PBEsol gives the (001) surface of Ta2NbGe3Si3 (C2) (20.0 Å film) a density of states within about 0.2 eV of the Fermi energy of 0.502 states/eV per atom.
PBEsol gives the (010) surface of TiNbCN (C2/m) (4.6 Å film) a density of states within about 0.2 eV of the Fermi energy of 0.461 states/eV per atom.
PBE gives a (11-20)-oriented surface of Co3Ge2 (P-6m2, No. 187) (5.9 Å thick film) a density of states within about 0.2 eV of the Fermi energy of 1.085 states/eV per atom, a spin polarisation in the vicinity of the Fermi level of -49.25 % and a maximum local spin moment of 1.130 Bohr magnetons.
PBE gives a (110)-oriented surface of TaAl (P4/mmm, No. 123) (7.9 Å thick film) a density of states within about 0.2 eV of the Fermi energy of 0.608 states/eV per atom.
PBEsol gives the (010) surface of RuCoNi (P21/m) (6.4 Å film) a density of states within about 0.2 eV of the Fermi energy of 1.529 states/eV per atom, a spin polarisation in the vicinity of the Fermi level of -7.06 % and a maximum local spin moment of 1.623 Bohr magnetons.
rVV10 predicts that θ-Al2Cu (I4/mcm, No. 140) has a density of states within about 0.2 eV of the Fermi energy of 0.340 states/eV per atom.
PBE predicts that a (11-20)-oriented surface of ordered W0.5Mo0.5N (P3m1, No. 156) (4.4 Å thick film) has a density of states within about 0.2 eV of the Fermi energy of 0.484 states/eV per atom.
r²SCAN predicts that a (010)-oriented surface of Ta3CN2 (Imm2, No. 44) (4.5 Å thick film) has a density of states within about 0.2 eV of the Fermi energy of 0.893 states/eV per atom.